First-principles data

## GePtSiTi (100) [Pmn21], 7.2 Å slab
PBEsol results
computed bandgap: 0.00 eV

## tungsten diarsenide (110) [C2/m], 9.3 Å slab
PBE results
WF: 4.76 eV